Task: estimate the HSE06 ΔSCF on r2SCAN+rVV10 geometries result for a surface Al atom (bonded to 3 O, and to Cl of the adsorbate; 0.4 Å above the adsorbate-free surface's top heavy atom; one of 3 alike) beside reacted NbCl5 (split into Cl4Nb (on Al and O) and Cl (on Al)) on clean (0001)-oriented α-Al2O3 surface (coverage 0.73 per nm²) (remark: its lab check passed, but had no case like this; its calibration, in a metal, may not carry over; other products may be lower).
Answer: core-level Al 2p3/2 binding energy (from the vacuum level of the adsorbate-free surface, calibrated to one measured line) 78.97 eV

Task: estimate the r2SCAN ΔSCF on r2SCAN+rVV10 geometries result for a surface Al atom (bonded to 6 Ni and 4 Al, and to B of the adsorbate; level with the adsorbate-free surface's top heavy atom; one of 2 alike) beside reacted B2H6 (split into B2H5 (on Al and Ni) and H (on Ni)) on clean NiAl(110) slab (coverage 1.08 per nm²) (remark: its lab check passed, but had no case like this; its calibration, in a metal, may not carry over; other products may be lower).
Answer: core-level Al 2p3/2 binding energy (from the Fermi level, calibrated to one measured line) 72.69 eV

Task: estimate the RPBE ΔSCF on r2SCAN+rVV10 geometries result for a surface Al atom (bonded to 6 Ru and 2 Al, and to O of the adsorbate; level with the adsorbate-free surface's top heavy atom; one of 3 alike) beside reacted O3 (split into 3 × O (on Al and Ru)) on clean RuAl(110) slab (coverage 1.00 per nm²) (remark: its lab check passed, but had no case like this; its calibration, in a metal, may not carry over; other products may be lower).
Answer: core-level Al 2p3/2 binding energy (from the Fermi level, calibrated to one measured line) 72.00 eV

Q: What does HSE06 ΔSCF on r2SCAN+rVV10 geometries give for a surface Al atom (bonded to F and 3 N; 1.7 Å below the adsorbate-free surface's top heavy atom) beside reacted AlMe2Cl (split into C2H6Al (on Al and F) and Cl (on Al)) on AlN(0001) with 0.75 F per top-layer Al atom (coverage 1.00 per nm²) (remark: its lab check passed, but had no case like this; the slab has an unscreened polarization field; the slab's own field lowers the top's lines by roughly 0.55 eV against the substrate's; its calibration, in a metal, may not carry over; other products may be lower)?
A: The core-level Al 2p3/2 binding energy (from the vacuum level of the adsorbate-free surface, calibrated to one measured line) is 79.74 eV.

Q: What does RPBE ΔSCF on r2SCAN+rVV10 geometries give for an Al atom (in CH3Al; bonded to C, and to 3 Ir of the surface) of reacted AlHMe2 (split into CH3Al (on Ir), H (on Ir) and CH3 (on Ir)) on bare Ir(111) (coverage 0.98 per nm²) (remark: its lab check passed, but had no case like this; its calibration, in a metal, may not carry over; other products may be lower)?
A: The core-level Al 2p3/2 binding energy (from the Fermi level, calibrated to one measured line) is 72.41 eV.

Task: estimate the RPBE ΔSCF on r2SCAN+rVV10 geometries result for an Al atom (bonded to O and 2 C, and to Si and 2 Ti of the surface) of intact adsorbed AlMe2(OiPr) on clean C54-TiSi2(001) (coverage 0.64 per nm²) (remark: its lab check passed, but had no case like this; the thin slab distorts; the surface is metastable, as it has a lower form; its calibration, in a metal, may not carry over; a bond of the surface opens).
Answer: core-level Al 2p3/2 binding energy (from the Fermi level, calibrated to one measured line) 73.69 eV

Q: What does r2SCAN ΔSCF on r2SCAN+rVV10 geometries give for an Al atom (in C2H6AlO3; bonded to 2 C, and to 2 O of the surface) of the adsorbed product of the step O-AlMe2* + O3 → O-AlMe(CH2-OOOH)* (earlier: AlMe3 monomer binds at O-H and loses Me as CH4) on (101) face of alpha-cristobalite SiO2 carrying 4.9 hydroxyls per square nanometre as single silanols (coverage 0.61 per nm²) (remark: its lab check passed, but had no case like this; its calibration, in a metal, may not carry over; the product may have lower forms)?
A: The core-level Al 2p3/2 binding energy (from the vacuum level of the adsorbate-free surface, calibrated to one measured line) is 79.47 eV.

Task: estimate the RPBE ΔSCF on r2SCAN+rVV10 geometries result for a surface Al atom (bonded to 9 Al, and to O of the adsorbate; 0.3 Å above the adsorbate-free surface's top heavy atom) beside intact adsorbed MeOH on adsorbate-free Al (111) facet (coverage 0.91 per nm²) (remark: its lab check passed, but had no case like this).
Answer: core-level Al 2p3/2 binding energy (from the Fermi level, calibrated to one measured line) 73.18 eV and core-level Al 2p3/2 binding-energy shift (relative to the substrate's own line) 0.54 eV

Task: estimate the r2SCAN ΔSCF on r2SCAN+rVV10 geometries result for an Al atom (bonded to 3 Cl, and to Si of the surface) of intact adsorbed AlCl3 on clean (100) surface of silicon with p(2×2) ordering of buckled dimers (coverage 0.85 per nm²) (remark: its lab check passed, but had no case like this; its calibration, in a metal, may not carry over).
Answer: core-level Al 2p3/2 binding energy (from the vacuum level of the adsorbate-free surface, calibrated to one measured line) 79.99 eV

Q: What does RPBE ΔSCF on r2SCAN+rVV10 geometries give for an Al atom (bonded to O and 2 C, and to 3 Ru of the surface) of intact adsorbed AlMe2(OiPr) on adsorbate-free Ru (0001) facet (coverage 0.99 per nm²) (remark: its lab check passed, but had no case like this; its calibration, in a metal, may not carry over; at best metastable, as a reacted form is lower)?
A: The core-level Al 2p3/2 binding energy (from the Fermi level, calibrated to one measured line) is 72.86 eV.